Formula & Space group & Functional & Energy of mixing from CuHg2GaSe4 and CuHg2GaS4 in the I-4 structure [meV/atom] \\
\hline
CuHg$_{2}$GaSeS$_{3}$ & P1 & vdW-DF-cx & 1.364 \\